DFT results

EAM (force field) run on cubic AlMgPt6 in Fm-3m, No. 225 (remark: without LO-TO splitting) finished: highest Γ-point phonon frequency = 405 1/cm
DFT-LDA run on rhombohedral Cl6Cu2Ge in R-3, No. 148 (remark: without LO-TO splitting) finished: highest Γ-point phonon frequency = 294 1/cm